an independent-particle absorption spectrum (r²SCAN+D4, shifted to HSE06's gap) gives rhombohedral YSb₃Te₆ (space group R3m) a calculated energy of the absorption threshold above the fundamental gap of 0.09 eV, a birefringence at a wavelength of 589 nm of 2.343 and a refractive index at 589 nm of 5.43.